Computed values

Within r2SCAN+rVV10, AsRb (P212121) is found to have an a-axis electron effective mass of 0.26 m₀, an electron m* (∥ c) of 0.69 m₀ and a me* along b of 1.5 m₀.
PdPt3B2 (Pm) was studied in r2SCAN, where its elastic tensor component C11 equals 264 GPa, its elastic tensor component C12 equals 190 GPa, its elastic tensor component C13 equals 217 GPa, its elastic tensor component C22 equals 315 GPa, its elastic tensor component C23 equals 167 GPa and its elastic tensor component C33 equals 278 GPa.
Within r2SCAN shifted to the HSE06 gap, AsCu4KS4 (P21) is found to have a long-wavelength index of refraction of 2.66, an optical dielectric constant of 7.08, a real part of the complex refractive index at 589 nm of 2.98, a long-wavelength birefringence of 0.195, a double refraction for 589 nm light of 0.259 and a photon energy at which the direct absorption coefficient reaches 1 μm⁻¹ of 2.35 eV.
Within r2SCAN, As2CaCePt2 (P-3m1) is found to have a real relative permittivity (n² − k²) at 633 nm of 0.77 and an optical dielectric constant (imaginary part, 633 nm) of 13.
Cl6GeSr2 (P21/c) was studied in HSE06, where its calculated smallest direct band-gap energy Eg,dir equals 4.67 eV and its calculated band gap with SOC equals 4.55 eV.
SbSiTa (P4/nmm) was studied in r2SCAN, where its cell volume per atom equals 18.2 Å^3/atom.
CrO5Se (P-1) was studied in r2SCAN, where its Cr 3d orbital occupancy per atom equals 4.0, its chromium 3d band centre (filled states only, valence band top at zero) equals -3.53 eV, its Se 4p orbital occupancy per atom equals 1.4, its selenium 4p band centre (filled states only, valence band top at zero) equals -7.31 eV, its O 2p orbital occupancy per atom equals 4.8 and its oxygen 2p band centre (filled states only, valence band top at zero) equals -4.04 eV.
Within r2SCAN+U+rVV10, orthorhombic VO(SO4)·5H2O is found to have a net magnetic moment μ of 0.05 μB per atom.
Within r2SCAN, HfIr2SrTa (I-4m2) is found to have an avg. Bader vol. (Sr) of 18.1 Å³, an avg. Bader vol. (Hf) of 14.9 Å³, an avg. Bader vol. (Ta) of 17.3 Å³ and an avg. Bader vol. (Ir) of 29.5 Å³.
Within r2SCAN+rVV10, Hf2SeTe3 (P-3m1) is found to have an avg. Bader vol. (Hf) of 14.4 Å³, an avg. Bader vol. (Te) of 38.8 Å³ and an avg. Bader vol. (Se) of 32.7 Å³.
As3Au (Pmm2) was studied in r2SCAN, where its average net Bader charge per Au atom equals -0.18 e and its average net Bader charge per As atom equals 0.06 e.
Se2TeZr2 (Immm) was studied in r2SCAN+rVV10, where its reflectance (λ = 450 nm) equals 36 %, its reflectance (λ = 550 nm) equals 43 %, its reflectance (λ = 633 nm) equals 41 % and its reflectance (λ = 650 nm) equals 39 %.
(C12H14N2)Br2 (P-1) was studied in r2SCAN+rVV10, where its effective mass of electrons equals 3.00 m₀.
CrP4O11 (P21/c) was studied in r2SCAN+U, where its effective mass of electrons equals 16.00 m₀.
Cu10Hg3S20Sn5Zn2 (C2) was studied in r2SCAN, where its effective mass of electrons equals 0.07 m₀.
AcNiO6Re (P312) was studied in r2SCAN+U, where its cell volume per atom equals 13.9 Å^3/atom.